- Nb3MoCrN5 (P3m1, #156): DFT (PBE) density of electronic states g(E) within roughly 0.4 eV on either side of the Fermi level 0.434 states/eV per atom